Computed values

r²SCAN+rVV10 gives KHPO3F [P21/c] a formation energy from the elements of -2.3 eV/atom. r²SCAN gives VRuPt [I41/amd] a formation energy from the elements of -0.5 eV/atom.